DFT results

| Compound | Space group | System | Method | Remark | Electron-capture cross section of the +1 charge state at 300 K, direct multiphonon process [cm²] |
|---|---|---|---|---|---|
| 4H-silicon carbide | P6_3mc, hexagonal | Cl_C-F_i complex, on the hexagonal site of C, net spin 1 μB at charge +1 and 0 μB at charge 0 | r²SCAN + one-dimensional multiphonon theory with HSE06 coupling | depends on the cell's size; other routes probably dominate; such values missed their lab check badly, and real capture can be far faster | 5.4e-14 |